First-principles data

compound, system, functional, remark, ¹⁷O quadrupolar coupling constant C_Q [MHz]
am-InGaZnO4, "O atom (bonded to 2 In and 1 Ga; 2.45 Å from the defect) at interstitial H (charge -1; as a hydroxyl; nearest metals Ga at 2.4 Å, In at 2.5 Å, In at 2.7 Å, In at 2.9 Å and In at 3.1 Å)", HSE06 on r2SCAN geometries, "such values missed their lab check; a learned potential made the glass; metals trap two of the electrons, and in HSE06 such forms are almost never as stable as charge +1; includes a lasting rearrangement of the glass", 6.05